DFT results

Crystal	Symmetry	System	Functional	Defect formation energy [eV]
Fe3Co8Ga5	R-3m	neutral Fe vacancy (site 1 of 2), 48-atom cell, from the pure elements	r2SCAN	3.16
ZnSrO2	P3121, No. 152	neutral vacant strontium site, 36-atom cell, from the pure elements	PBEsol	7.59